## crystalline HfF4 (C2/c), etch reaction HfF4(s) + 3 Hacnac(g) → HfF(acnac)3(g) + 3 HF(g) (acnac = 4-iminopent-2-en-2-olate)
rev-vdW-DF2//r2SCAN+rVV10 results
remark: only r2SCAN+rVV10 has a lab check's verdict
ΔE_rxn per atom removed (overall reaction): 2.49 eV

## crystalline GaF3 (R-3c), etch reaction GaF3(s) + 2 CO(g) → GaF3(CO)2(g)
ωB97M-V//r2SCAN+rVV10 results
remark: only r2SCAN+rVV10 has a lab check's verdict
ΔE_rxn per atom removed (overall reaction): 1.92 eV

## surface-fluorinated α-Al2O3(0001), 10.2 F nm⁻², reaction Al* + 3 F* + Si(CH3)3(OCH3)(g) → Al vacancy + AlF2(OCH3)(g) + SiF(CH3)3(g) at a top Al atom (originally bonded to 3 F and 3 O), rebuilt surface structure, A_cell = 1.37 nm²
r2SCAN+rVV10 results
remark: this method missed its lab check on which materials etch; the surface has many rebuilt forms, and lower ones may exist
ΔE_rxn per atom removed (overall reaction): 4.74 eV

## fluorinated m-HfO2(-111) with 18.3 F/nm², reaction Hf* + 4 F* + 2 H2O(g) → Hf vacancy + HfF2(OH)2(g) + 2 HF(g) at a top Hf atom (originally bonded to 6 F; already out on the surface, 6.3 Å from its lattice site), rebuilt surface structure, A_cell = 1.31 nm²
RPBE//r2SCAN+rVV10 results
remark: r2SCAN+rVV10 missed its lab check on which materials etch; the surface has many rebuilt forms, and lower ones may exist; the surface is metastable, as it has a lower form
ΔE_rxn per atom removed (overall reaction): 2.02 eV

## β-ZrF4(100) with one added ZrF4 unit, reaction Zr* + 4 F* + 3 CF3COOH(g) → ZrF(CF3COO)3(g) + 3 HF(g) at the added Zr atom (originally bonded to 6 F), 1.54 nm² cell
r2SCAN+rVV10 results
remark: this method missed its lab check on which materials etch
ΔE_rxn per atom removed (overall reaction): 2.58 eV

## fluorine-terminated rutile SnO2(110) at 9.3 F nm⁻², reaction Sn* + 4 F* + Htfac(g) → Sn vacancy + SnF3(tfac)(g) + HF(g) (tfac = trifluoroacetylacetonate) at a top Sn atom (originally bonded to 5 O and 1 F), cell area 1.29 nm²
RPBE//r2SCAN+rVV10 results
remark: r2SCAN+rVV10 missed its lab check on which materials etch; sensitive to the slab's thickness
ΔE_rxn per atom removed (overall reaction): 2.71 eV

## MgF2 (110) surface, reaction Mg* + 2 F* + 2 Si(CH3)3(OCH3)(g) → Mg vacancy + Mg(OCH3)2(g) + 2 SiF(CH3)3(g) at a top Mg atom (originally bonded to 5 F), cell area 1.58 nm²
HSE06-D3(BJ)//r2SCAN+rVV10 results
remark: r2SCAN+rVV10 missed its lab check on which materials etch
ΔE_rxn per atom removed (overall reaction): 6.24 eV

## YF3(010) with an extra YF3 formula unit, reaction Y* + 3 F* + 3 CH4(g) → Y(CH3)3(g) + 3 HF(g) at the added Y atom (originally bonded to 6 F), cell area 1.66 nm²
rev-vdW-DF2//r2SCAN+rVV10 results
remark: r2SCAN+rVV10 missed its lab check on which materials etch
ΔE_rxn per atom removed (overall reaction): 11.12 eV